At the PET-OMat-S (machine-learned potential) level, Zr4NiGe (space group I422) shows a GH of 34.07 GPa, a Young's modulus (Voigt–Reuss–Hill average) of 92.31 GPa, a second-order elastic constant C11 of 153.7 GPa, a second-order elastic constant C12 of 95.44 GPa, a second-order elastic constant C13 of 81.36 GPa and a second-order elastic constant C33 of 135.2 GPa.

According to DFT (r2SCAN), MgGa5O8 (space group F-43m) has a ΔHf of -2.11 eV per atom.

According to DFT (r2SCAN), the Ru2PtNiAl4(11-20) surface (space group R-3m) (8.4 Å film) (remark: doubtful) has a density of states N(E) averaged over approximately EF ± 0.2 eV of 0.438 states/eV per atom.

At the DFT (r2SCAN) level, CoPt4Ni4 (space group I4/mmm) shows a cell length a of 7.961 Å, a lattice parameter c of 3.696 Å, a calculated density of 15.23 g/cm³, a ⟨dNN⟩ of 2.583 Å and a shortest interatomic distance of 2.529 Å.

At the DFT-PBEsol level, neutral antisite copper on the palladium sublattice (site 2 of 2) in Pd3Cu3Sn2 (space group Pmm2) (32-atom cell, from the pure elements) shows an E_f of 0.65 eV.

According to DFT-PBEsol, a mercury substitutional on aluminum in AgAlSSe (space group I212121) (1 in 8) (remark: doubtful) has a total spin moment per cell of 0.368 Bohr magnetons and a maximum site-projected spin moment of 0.062 Bohr magnetons.

According to HSE06+D3(BJ), the neutral fluorine vacancy (site 2 of 2) in InRhF6 (space group C2/m) (32-atom cell) has a calculated widest gap in the density of states around EF of 2.740 eV, a calculated occupied-unoccupied gap of 2.740 eV, a total spin moment per cell of 1 Bohr magnetons and a maximum site-projected spin moment of 0.705 Bohr magnetons.

According to DFT-PBEsol, the neutral magnesium vacancy (next to 7 Mg and 3 Pd) in SrMg9Pd3 (space group P-1) (26-atom cell) has a density of states N(E) averaged over approximately EF ± 0.4 eV of 0.461 states/eV per atom.

At the DFT (LDA) level, Mg substituting for Cu in SrLaCuTe3 (space group Cmcm) (1 in 6) (remark: doubtful: it includes the strain energy of another functional's geometry) shows a substitution energy of -0.52 eV.

At the DFT-PBEsol level, WRhPt (space group Imm2) shows a speed of sound (shear waves, polycrystal) of 2.955 km s⁻¹ and a Debye temperature ΘD from the average sound velocity of 401.8 K.

At the hybrid DFT (HSE06) level, the KLiCu2Cl4(001) surface (space group I222) (16.0 Å film) shows a calculated lowest direct band-gap energy E_dir of 3.832 eV.

At the hybrid DFT (HSE06) level, K substituting for Cs (8-fold site) in Cs3MnH5 (space group I4/mcm) (1 in 12) shows a substitution energy of 0.09 eV.

According to HISS+SOC, the CsRbH2Cl4(100) surface (space group I422) (14.3 Å film) has a calculated energy gap of 6.94 eV.

According to DFT (r2SCAN), the (010) surface of Bi2S2Se (space group Immm) (11.1 Å film) has an electron affinity (EA) of 4.05 eV.

At the sX-LDA level, the SrCa2O3(10-10) surface (space group P-3m1) (9.0 Å film) shows a calculated lowest direct band-gap energy E_dir of 1.417 eV.

At the r2SCAN+rVV10 level, P substituting for Ge in SnGeSi6 (space group Pmm2) (1 in 4) shows a calculated occupied-unoccupied gap of 0.000 eV.

According to DFT-PBEsol, the (100) surface of SnTe3 (space group P4/nmm) (4.4 Å film) (remark: doubtful) has a work function Φ of 3.89 eV.

At the AM05 level, a fluorine substitutional on nitrogen (site 4 of 8) in ZnN6 (space group C2) (8.33% F) shows a total spin moment per cell of 2 Bohr magnetons and a maximum site-projected spin moment of 0.925 Bohr magnetons.

At the r2SCAN+SOC level, the Ti3Mo3Al2(10-10) surface (space group R32) (4.1 Å film) (remark: doubtful: it includes the strain energy of another functional's geometry) shows a surface energy σ of 2.20 J m-2.

At the hybrid DFT (HSE06) level, Pb4S3Se (space group P21/m) shows a shortest interatomic distance of 2.958 Å.

According to DFT (r2SCAN), the NbO2(001) surface (space group P21/c) (7.6 Å film) has a work function Φ of 4.79 eV.

According to HISS, CdZn4S5 (space group Imm2) has a conduction-band effective mass of 0.21 m0.

According to hybrid DFT (HSE06), the V4Pd5(001) surface (space group I4/mmm) (5.5 Å film) (remark: doubtful: it includes the strain energy of another functional's geometry) has a surface energy σ of 1.71 J m-2.

According to HSE03, the (10-11) surface of Mo3N2 (space group R-3c) (8.3 Å film) has a calculated energy gap of 0.00 eV.

At the hybrid DFT (HSE06) level, the neutral tellurium vacancy in a sheet of InGaSTe (36-atom cell) (remark: doubtful) shows an IP of 6.12 eV.

At the hybrid DFT (HSE06) level, the TiGa(001) surface (space group I41/amd) (4.8 Å film) shows a density of states N(E) averaged over approximately EF ± 0.2 eV of 1.018 states/eV per atom.

According to DFT (r2SCAN), Co2In2SnSb (space group Cm) has a mean atomic volume of 19.3 Å³/atom.

At the SevenNet-l3i5 (machine-learned potential) level, the MnCo5Zn2(100) surface (space group I4/mmm) (10.0 Å film) shows a surface energy σ of 1.38 J m-2.

According to DFT-PBEsol, In2GaAlN2P2 (space group Pm) has a mean atomic volume of 17.7 Å³/atom.

According to DFT (r2SCAN), neutral interstitial lithium in H2MnAsO5 (space group C2/c) (36-atom cell) (remark: not the ground state) has a total spin moment per cell of 17 Bohr magnetons and a maximum site-projected spin moment of 4.144 Bohr magnetons.

According to WC, Ba7LaBi2Se4 (space group Pm) (close pair) has a density of states N(E) averaged over approximately EF ± 0.4 eV of 0.688 states/eV per atom.

At the hybrid DFT (HSE06) level, a germanium substitutional on silicon in Nb3Si2 (space group P4/mbm) (1 in 12) shows a density of states N(E) averaged over approximately EF ± 0.4 eV of 0.440 states/eV per atom.